First-principles data

Within LAK ΔSCF on r2SCAN geometries, a Ga atom (neighbours O at 1.85, 1.85 and 1.86 Å; H at 1.61 Å; nearest metal Zn at 2.81 Å; 1.61 Å from the defect) at an O vacancy holding one H (charge +1; as H on metal; the missing O was bonded to 2 Ga and 2 Zn; nearest metals Zn at 1.7 Å, Ga at 1.7 Å, Ga at 2.3 Å, Zn at 2.6 Å and Zn at 3.6 Å) in glassy InGaZnO₄ (remark: not checked against measurements; a learned potential made the glass; without the cell's charged background, about 0.2 eV higher per unit of positive charge) is found to have a Ga 2p XPS binding energy shift vs. the mean over Ga atoms in the defect-free film of 0.04 eV.